Calculated properties

Compound	Space group	Method	Result
Cd3HgSe4	No. 8	r2SCAN	mean bond length at the Cd site for 4-fold coordination 2.657 Å; mean bond length at the Hg site for 4-fold coordination 2.677 Å
CdZnS2	No. 8	r2SCAN	mean bond length at the Cd site for 4-fold coordination 2.533 Å